## CaLa2ZrO6 (space group #146)
MACE-MPA-0+D3(BJ) (machine-learned potential) results
remark: without LO-TO splitting
highest zone-center phonon frequency: 624 cm-1

## AuCuZn2 (space group Pmmn), -1.6% biaxial strain in the (001) plane
PET-OMat-S (machine-learned potential) results
remark: without LO-TO splitting
highest zone-center phonon frequency: 203 cm-1

## BaAu2SiS3Se (space group #1)
MACE-MPA-0 (machine-learned potential) results
remark: without LO-TO splitting
highest zone-center phonon frequency: 450 cm-1

## Pb2GeO4 (space group #139)
PBEsol results
remark: without LO-TO splitting
highest zone-center phonon frequency: 577 cm-1

## ScNb4 (space group #12)
MACE-MPA-0 (machine-learned potential) results
remark: without LO-TO splitting
highest zone-center phonon frequency: 173 cm-1

## Pt5Ru (space group #65)
PET-OMat-S (machine-learned potential) results
remark: without LO-TO splitting
highest zone-center phonon frequency: 186 cm-1

## Au3Sn (space group #225)
r²SCAN results
remark: without LO-TO splitting
highest zone-center phonon frequency: 96 cm-1

## C10H12O8 (space group #2), at 3 GPa
r2SCAN+D3(BJ) results
remark: without LO-TO splitting
highest zone-center phonon frequency: 3244 cm-1

## Zr8Au2GaPd (space group #89)
PET-OMat-S (machine-learned potential) results
remark: without LO-TO splitting
highest zone-center phonon frequency: 229 cm-1

## VMoNi12In2 (space group #139)
PET-OMat-S (machine-learned potential) results
remark: without LO-TO splitting
highest zone-center phonon frequency: 277 cm-1

## ordered W0.0625Mo0.9375 (space group #221)
PET-OMAD-S (machine-learned potential) results
remark: without LO-TO splitting
highest zone-center phonon frequency: 258 cm-1

## HfVCSi (space group #160)
SevenNet-l3i5 (machine-learned potential) results
remark: without LO-TO splitting
highest zone-center phonon frequency: 621 cm-1

## ZrGeSi4N8 (space group #82)
BEEF-vdW results
remark: without LO-TO splitting
highest zone-center phonon frequency: 915 cm-1

## NaBaHgSb (space group #216)
LDA results
remark: without LO-TO splitting
highest zone-center phonon frequency: 128 cm-1

## Mg4Te2I3Br (space group Cm)
PET-OMat-S+D3(BJ) (machine-learned potential) results
remark: without LO-TO splitting
highest zone-center phonon frequency: 294 cm-1

## Pb2CdHgSe4 (space group I-42m)
PET-OMAD-S (machine-learned potential) results
remark: without LO-TO splitting
highest zone-center phonon frequency: 158 cm-1